Simulation summary

trigonal Ti4Ge2CN (P-3m1, No. 164) was studied in r²SCAN, where its reflectance at a wavelength of 450 nm equals 47 %, its reflectance at a wavelength of 550 nm equals 51 %, its reflectance at a wavelength of 633 nm equals 50 % and its reflectance at a wavelength of 650 nm equals 50 %.